First-principles data

tetragonal Cd2Hg2Lu3Eu (P-4m2, tetragonal); MACE-MPA-0 (machine-learned potential); compression modulus 55 GPa
HfTiS2Se2 (P-3m1), Sn substituting for Hf, 1 in 4; PBE+D3(BJ) (remark: doubtful: the average over energy may be far from the value at the Fermi level itself, and can even change the other way); electronic DOS in a window of about ±0.4 eV centered on the Fermi energy 0.266 states/eV per atom